With r²SCAN, we obtain for trigonal ReMoN [P3m1] a magnetic moment per atom of 0.0 μ_B/atom.

With r²SCAN+rVV10, we obtain for rhombohedral GaAg2CsF6 [R3] a modulus of rigidity of 13 GPa and a tensile modulus of 36 GPa.

Calculations on monoclinic Hf2LaKS6 [C2/m] with r²SCAN yield a magnetic moment per atom of 0.0 μ_B/atom.

Calculations on tetragonal Bi9Na11 [I4/m] with r²SCAN yield a mean atomic volume of 28 Å³/atom.